DFT results

Task: estimate the HSE06 result for alpha-GeTe [R3m] (+3% uniaxial strain along [11-20]).
Answer: computed direct band gap 1.062 eV

Task: estimate the r²SCAN+D3(BJ) result for FrLiHgS2 [I-4m2].
Answer: minimum optical phonon frequency ω_min at the Γ point (imaginary modes negative) 41.97 1/cm, direction-averaged optical dielectric constant 5.204 and directionally averaged long-wavelength refractive index 2.281

Task: estimate the HSE06 result for ZrSnSe4 [C2/m] (remark: doubtful: it includes the strain energy of another functional's geometry).
Answer: formation enthalpy -0.9 eV/atom

Task: estimate the LDA (VWN) result for BaLaSc2O6 [Fm-3m].
Answer: computed electronic band gap 0.0 eV